Computed values

According to transition-state theory on HSE06-D3(BJ)//r2SCAN+rVV10 with a CCSD(T) cluster correction, the reaction SnH4(g) → SnH3* + H* (dissociative adsorption) at two bonded surface atoms (bare Si and bare Si) on otherwise H-covered Si(110) (1.25 nm² cell) (remark: r2SCAN+rVV10 missed its lab check on barriers) has a log10 of the reaction rate per free site in s⁻¹ from the gas at 1 Torr and 600 °C of 4.3, a log10 of the reaction rate per free site in s⁻¹ from the gas at 1 Torr and 800 °C of 4.0, a log10 of the reaction rate per free site in s⁻¹ from the gas at 1 Torr and 1000 °C of 3.8, a log10(k/s⁻¹) from the adsorbed state at 400 °C of 11.2, a log10(k/s⁻¹) from the adsorbed state at 600 °C of 11.4 and a log10(k/s⁻¹) from the adsorbed state at 800 °C of 11.5.